Simulation summary

Formula & Space group & Case & Functional & Remark & Result \\
\hline
Cu7Si & Fm-3m & As substituting for Si, 1 in 4 & GAM & doubtful: it includes the strain energy of another functional's geometry & substitutional energy 1.36 eV \\
BaBi5 & Immm & (100) surface, 7.6 Å film & r2SCAN & - & average nearest-neighbor distance 3.177 Å; slab thickness d between the centres of the outermost atoms 4.955 Å; shortest interatomic distance 2.962 Å \\
double perovskite MgLa2GeO6 & - & neutral Mg antisite on the La site (MgLa), 30-atom cell, from the pure elements & SevenNet-l3i5 (machine-learned potential) & - & ΔEf 4.72 eV \\
tetragonal LaY14Zr & P4/mmm & neutral La antisite on the Y site (LaY) (site 3 of 5), 32-atom cell, from the pure elements & HSE06 & doubtful: it includes the strain energy of another functional's geometry & ΔEf -0.04 eV \\
tetragonal HfNb2CN2 & I4mm & (100) surface, 9.4 Å film & r2SCAN & - & work function 3.45 eV \\
monoclinic Mg2Pd2In3 & C2/m & (100) surface, 9.1 Å film & HSE06 & - & electronic density of states near the Fermi level (within about 0.2 eV) 0.298 states/eV per atom \\
rhombohedral Mg8LaSb6 & R-3 & As substitutional on Sb (AsSb), 1 in 12 & HSE06 & - & electronic density of states near the Fermi level (within about 0.4 eV) 0.196 states/eV per atom \\
rhombohedral Ta3C2 & R-3c & (10-11) surface, 6.7 Å film & r2SCAN & - & electronic density of states near the Fermi level (within about 0.2 eV) 0.575 states/eV per atom \\
cubic YCu7O12 & Im-3 & neutral O vacancy (VO), 40-atom cell, from the pure elements & HSE06 & doubtful: it includes the strain energy of another functional's geometry & ΔEf -0.08 eV \\
cubic TiIrCo4 & F-43m & Rh substitutional on Co (RhCo), 1 in 16 & AM05 & - & electronic density of states near the Fermi level (within about 0.4 eV) 1.306 states/eV per atom; near-EF spin polarization -52.85 %; net spin magnetisation per cell 23.44 Bohr magnetons; max. atomic spin moment ms 1.534 Bohr magnetons \\
tetragonal ScZrS & P4/nmm & (100) surface, 7.2 Å film & r²SCAN+SOC & - & work function 3.28 eV \\
Sc2Rh5CuB2 & P4/mbm & Ga substituting for B, 1 in 8 & r2SCAN & - & substitutional energy 1.06 eV \\
BaPd2Au & R-3m & (11-20) surface, 6.9 Å film & r2SCAN & - & electronic density of states near the Fermi level (within about 0.2 eV) 0.370 states/eV per atom \\
monoclinic InGa3Al2P6 & C2 & (100) surface, 11.7 Å film & N12-SX & - & CBM depth below vacuum 3.93 eV \\
tetragonal Sc3PdGaSn & I4/mmm & - & PBEsol & - & electronic density of states near the Fermi level (within about 0.4 eV) 0.802 states/eV per atom; G_VRH 33.35 GPa; modulus of elasticity (Hill average) 88.62 GPa; frequency of the highest optical mode at Γ in the computed cell 255.6 cm⁻¹; mixing enthalpy with respect to P4/mmm Sc3PdGa2 and P4/mmm Sc3PdSn2 22.08 meV/atom; Voigt-Reuss-Hill Poisson ratio ν_VRH 0.329 \\
monoclinic SnGeS3 & P21/c & - & LDA & doubtful: it includes the strain energy of another functional's geometry & E_form -0.57 eV per atom \\
cubic Ni6In2C & Fm-3m & (111) surface, 17.3 Å film & HSE06 & - & work function 4.80 eV \\
tetragonal CaPtCuGa2 & P4/nmm & - & HSE06 & - & electronic density of states near the Fermi level (within about 0.2 eV) 0.310 states/eV per atom \\
TaNb7As2P6 & Cm & neutral Nb vacancy (site 2 of 7), 32-atom cell & r²SCAN+SOC & - & electronic density of states near the Fermi level (within about 0.4 eV) 0.419 states/eV per atom \\
rhombohedral TiTaCN & R3m & (11-20) surface, 4.6 Å film & HSE06 & - & work function 3.79 eV \\
rhombohedral ZnV2O4 & R3m & neutral vanadium antisite on the Zn site (6-fold site), 28-atom cell & r2SCAN & - & net spin magnetisation per cell 19 Bohr magnetons \\
trigonal HgBi2 & P-3m1 & (10-10) surface, 7.8 Å film & LDA & doubtful: it includes the strain energy of another functional's geometry & surface energy σ 0.53 J m⁻² \\
CdRb₄Cl₆ & R3̄c & K atom occupying a Rb lattice site (8-fold site), 1 in 16 & HSE06 & - & length of lattice vector a 12.60 Å; lattice parameter c 15.70 Å; doped-site bond distance d_avg, averaged over the 8 nearest neighbours 3.399 Å; relative change in volume per atom -0.546 % \\
Ge4SSe3 & P21 & Ga substituting for Ge (site 4 of 4), 1 in 16 & r²SCAN+rVV10 & - & length of lattice vector a 7.440 Å; length of lattice vector b 4.561 Å; lattice parameter c 11.40 Å; doped-site bond distance d_avg, averaged over the 3 nearest neighbours 2.569 Å; relative change in volume per atom -0.904 % \\